Simulation summary

dissociation of adsorbed CH3CC into CH2CC* and H* on Si-terminated TaSi2(10-12) by harmonic transition-state theory on rev-vdW-DF2 (remark: this method missed its lab check on barriers) → log10 of the rate constant of the forward reaction in s⁻¹ at 200 °C 0.1, log10 of the rate constant of the forward reaction in s⁻¹ at 300 °C 2.3, log10 of the rate constant of the forward reaction in s⁻¹ at 400 °C 3.9, log10 of the reverse rate constant in s⁻¹ at 300 °C, per site at unit coverages 5.8